Simulation summary

## CsInPuSe₃ [No. 11]
r2SCAN+rVV10 results
volume: 34 Å³ per atom

## Lu₂S₂BrCl [No. 25]
r2SCAN+rVV10 results
volume: 26 Å³ per atom